Calculated properties

| Crystal | Space group | System | Theory | Remark | Computed bandgap of the H-filled structure [eV] |
|---|---|---|---|---|---|
| Tm8Rh3Ir5 | Pm-3m | element: H | r2SCAN | 4f levels left out | 0.00 |
| rhombohedral ScTiCu3Al | R3m | element: H | r2SCAN | - | 0.00 |